r2SCAN predicts that Pb substituting for Bi in IrBiS (P213) (1 in 16) has a lattice parameter along the a axis of 6.183 Å, a ⟨dNN⟩ (dopant site, 4-fold coordination) of 2.707 Å and a volumetric strain based on volume per atom of -0.105 %.